First-principles data

Task: estimate the r2SCAN+D3(BJ) result for a 2D slab of Hf5S7Se3 (Cm, monoclinic) (1L).
Answer: ΔH_f -1.7 eV/atom